First-principles data

InAl4PAs4 in Cm, no. 8; DFT (LDA) (remark: doubtful); electron effective mass 0.37 mₑ
Ca2PbI6 in P-31m, sheet, 1 layer; rVV10; electron effective mass 0.71 mₑ
InAl2Se3 in C2/m, no. 12; rev-vdW-DF2; electron effective mass 0.29 mₑ
Sc2GaAlO6 in R-3, no. 148; DFT (LDA); electron effective mass 1.81 mₑ